Computed values

| compound | system | method | remark | log10 of the equilibrium fractional coverage by the intact molecule, ignoring reactions (250 °C) |
|---|---|---|---|---|
| amorphous Si3N4 with 4.3 NH2 and 4.3 NH per nm² | bis(ethylcyclopentadienyl)ruthenium adsorbed on a full inhibitor layer of hexafluoroacetylacetone (enol) (bound by Hhfac + NH2* → C5HO2F6* + NH3; 1.7 per nm²), 1.16 nm² cell, gas at 10 Pa | transition-state theory on rev-vdW-DF2//r2SCAN+rVV10 | not checked against measurements; one patch of a glass that a learned potential made; the slab has a lower form; with estimated vibrations | -9.7 |
| α-cristobalite SiO2(101) with 4.9 single silanols per nm² | HfCl4 adsorbed, 1.63 nm² cell, gas at 10 Pa | transition-state theory on HSE06-D3(BJ)//r2SCAN+rVV10 | not checked against measurements | -2.9 |
| a-HfO2 with an OH site density of 6.7 sites/nm² | HfI4 adsorbed on a full inhibitor layer of acetylacetone (enol) (bound by Hacac + OH* → C5H7O2* + H2O; 3.3 per nm²), less one molecule per cell,, surface cell area 1.19 nm², p = 10 Pa | transition-state theory on r2SCAN+rVV10 | not checked against measurements; one patch of a glass that a learned potential made; with estimated vibrations | -1.2 |
| TiN(111), with a full layer of O in the places of the next N, and H on one O in three | dichlorobis(cyclopentadienyl)hafnium adsorbed, 0.93 nm² cell, gas at 10 Pa | transition-state theory on rev-vdW-DF2//r2SCAN+rVV10 | not checked against measurements | -5.9 |